Computed values

TlIn2P3 (P3m1), +1.5% uniaxial strain along [1-100]
functional: DFT (PBEsol)
lowest q = 0 optical phonon frequency ν_opt (minus sign if imaginary): 37.40 cm^-1